r²SCAN run on GaAl4AsSb4 (R3m), +3% biaxial strain in the (0001) plane (remark: without LO-TO splitting) finished: highest Γ-point phonon frequency = 354 cm^-1
PET-OMat-S (machine-learned potential) run on δ′-NbN (P63/mmc), +0.5% biaxial strain in the (11-20) plane (remark: without LO-TO splitting) finished: highest Γ-point phonon frequency = 636 cm^-1